{"compound": "Ta2N", "space_group": "P-31m, No. 162", "system": "He interstitial defect, lowest-energy site, He coordinated by 3 Ta and 3 N", "method": "DFT (r2SCAN)", "nearest He–Ta separation [Å]": 1.94, "nearest He–N separation [Å]": 2.21, "distance from He to the nearest ideal Ta lattice site [Å]": 1.74}